DFT results

| Crystal | Space group | Case | Functional | RPBE-calculated oxygen adsorption energy ΔE_O* [eV] |
|---|---|---|---|---|
| MoTiB<sub>2</sub> | Amm2 | (001) facet | RPBE | -1.87 |